First-principles data

B2 ScIr (Pm-3m) / DFT-LDA / magnetic moment 0.00 μB/atom
bismuth thiophosphate (BiPS4) (Ibca, #73) / r²SCAN / calculated least direct gap 1.84 eV
alpha-Ta5Si3 (I4/mcm) / r²SCANh / lattice constant a 6.510 Å / lattice constant c 11.868 Å [measured: a = 9.88 Å (T1, tetragonal)]
Ni2TiIn (Fm-3m, #225) / HSE06+D3 / volume 13.3 Å³/atom
filled skutterudite PrRu4P12 / vdW-DF2 / lattice constant a 8.348 Å [measured: a = 8.052 Å (filled skutterudite)]
ZrAu2 (I4/mmm, #139) / r²SCAN / volume 18.8 Å³/atom
cubic tin(II) telluride / HSE / calculated least direct gap 0.22 eV [measured: band gap = 0.18 eV (NaCl type, 300 K)]
kesterite-type copper zinc germanium sulfide / revTPSS / volume 18.7 Å³/atom